Calculated properties

gas-phase reaction InH2(NEt2) → InH2(NHEt) + C2H4 by CCSD(T)//PBE0-D3(BJ) (remark: not checked against measurements) → single-step barrier height in enthalpy at 298 K 270.8 kJ/mol
gas-phase reaction Ga(NMe2)3 + NH3 → Ga(NH2)(NMe2)2 + HNMe2 by ωB97M-V//PBE0-D3(BJ) (remark: not checked against measurements; the barrier from the reactants' complex may be much higher) → enthalpy of activation, ΔH‡, at T = 298 K for a single step, with separated reactants as the zero of enthalpy 1.6 kJ/mol, G$_{TS}$ − ΣG(separated reactants) at 298 K and 1 bar, one step 46 kJ/mol, G$_{TS}$ − ΣG(separated reactants) at 500 K and 1 bar, one step 76 kJ/mol, G$_{TS}$ − ΣG(separated reactants) at 700 K and 1 bar, one step 106 kJ/mol
gas-phase reaction InMe2(NHiPr) → InHMe2 + HN=CMe2 by PBE0-D3(BJ) (remark: not checked against measurements) → single-step barrier height in enthalpy at 298 K 115.1 kJ/mol, single-step entropy of the transition state relative to the reactants at 298 K and 1 bar -14 J/(mol K)
gas-phase reaction AlH2(iPr) → AlH3 + propene by r2SCAN-D4//PBE0-D3(BJ) (remark: the same calculation in ωB97M-V missed its lab check; the saddle lies below the separated products) → single-step barrier height in enthalpy at 298 K 92.6 kJ/mol
gas-phase reaction MoBr4 + H2 → MoHBr3 + HBr by ωB97M-V (remark: not checked against measurements; oxidative addition wasn't searched) → enthalpy of activation, ΔH‡, at T = 298 K for a single step, with separated reactants as the zero of enthalpy 120.9 kJ/mol, G$_{TS}$ − ΣG(separated reactants) at 298 K and 1 bar, one step 151 kJ/mol, G$_{TS}$ − ΣG(separated reactants) at 500 K and 1 bar, one step 171 kJ/mol, G$_{TS}$ − ΣG(separated reactants) at 700 K and 1 bar, one step 192 kJ/mol, ΔS$_{act}$ at 298 K, 1 bar (one step, reactants at infinite separation) -100 J/(mol K)
gas-phase reaction AsH2(NEt2) → AsH3 + EtN=CHMe by PBE0-D3(BJ) (remark: not checked against measurements) → single-step barrier height in enthalpy at 298 K 310.9 kJ/mol, single-step entropy of the transition state relative to the reactants at 298 K and 1 bar -11 J/(mol K)
the gas-phase reaction ZnH(OtBu) → ZnH(OH) + Me2C=CH2 by r2SCAN-D4//PBE0-D3(BJ) (remark: not checked against measurements) → single-step barrier height in enthalpy at 298 K 228.1 kJ/mol
gas-phase reaction Ir(Me-amd)(chd) + H2 → IrH(chd) + HMe-amd, Me-amd: N,N'-dimethylacetamidinato, chd: 1,3-cyclohexadiene by CCSD(T)//PBE0-D3(BJ) (remark: not checked against measurements; the saddle lies below the separated products; oxidative addition wasn't searched) → enthalpy of activation, ΔH‡, at T = 298 K for a single step, with separated reactants as the zero of enthalpy 63.6 kJ/mol